Calculated properties

| Compound | Case | Theory | Remark | Result |
|---|---|---|---|---|
| amorphous indium gallium zinc oxide with an atomic ratio of In:Ga:Zn = 3:1:2 | O atom (bonded to 4 In at 2.10 to 2.24 Å), sample 4, generated by quenching, no defect introduced | HSE06 on r2SCAN geometries | such values missed their lab check; a learned potential made the glass; the sign means little, as η is near 1 | ¹⁷O C_Q -1.75 MHz |
| amorphous InGaZnO4 with a low mass density of 5.24 g cm⁻³ | O atom (bonded to 1 In and 2 Ga at 1.88 to 2.10 Å), sample 5, generated by quenching, no defect introduced | HSE06 on r2SCAN geometries | such values missed their lab check; a learned potential made the glass | ¹⁷O C_Q 3.13 MHz |
| amorphous indium gallium zinc oxide with an atomic ratio of In:Ga:Zn = 1:3:6 | O atom (bonded to 1 In and 2 Ga; to 1 In, 2 Ga and 1 Zn without the defect; 3.49 Å from the defect) at an O vacancy (charge +2; the missing O was bonded to 1 Ga and 3 Zn; nearest metals Ga at 2.1 Å, Zn at 2.4 Å, Zn at 2.4 Å, Zn at 2.6 Å and Zn at 2.9 Å) | r2SCAN | such values missed their lab check; a learned potential made the glass; includes a lasting rearrangement of the glass | ¹⁷O C_Q 5.13 MHz; η (EFG) 0.27 |
| amorphous indium zinc oxide with an atomic In:Zn ratio of 1:5 | O atom (neighbours Zn at 1.91 Å (which has 3 O), Zn at 2.01 Å (3 O), In at 2.18 Å (5 O), In at 2.26 Å (5 O); 2.08 Å from the defect) at an O vacancy holding one H (charge -1; as H on metal; the missing O was bonded to 1 In and 3 Zn; nearest metals Zn at 1.8 Å, Zn at 2.2 Å, In at 2.3 Å, Zn at 2.5 Å and Zn at 3.1 Å) | r2SCAN | such values missed their lab check; a learned potential made the glass; it may ionize in a larger cell; metals trap two of the electrons, and in HSE06 such forms are almost never as stable as charge +1 | ¹⁷O C_Q 2.44 MHz; η (EFG) 0.31 |
| amorphous gallium zinc oxide with an atomic Ga:Zn ratio of 5:1 | O atom (bonded to 3 Ga at 1.88 to 1.96 Å), sample 2, generated by quenching, no defect introduced | r2SCAN | such values missed their lab check; a learned potential made the glass | ¹⁷O C_Q 6.06 MHz; η (EFG) 0.33 |
| amorphous indium gallium zinc oxide with an atomic ratio of In:Ga:Zn = 1:1:4 | O atom (bonded to 4 Zn at 1.93 to 2.03 Å), sample 2, generated by quenching, no defect introduced | HSE06 on r2SCAN geometries | such values missed their lab check; a learned potential made the glass | ¹⁷O C_Q 2.45 MHz |
| amorphous indium zinc oxide with an atomic In:Zn ratio of 5:1 | O atom (bonded to 4 In at 2.09 to 2.21 Å), sample 2, generated by quenching, no defect introduced | HSE06 on r2SCAN geometries | such values missed their lab check; a learned potential made the glass | ¹⁷O C_Q 2.41 MHz |
| amorphous In-Ga-Zn oxide (In:Ga:Zn = 1:2:1) | O atom (bonded to 3 In and 1 Zn at 2.05 to 2.26 Å), defect-free, quenched sample 3 | r2SCAN | such values missed their lab check; a learned potential made the glass | ¹⁷O C_Q -2.71 MHz; η (EFG) 0.48 |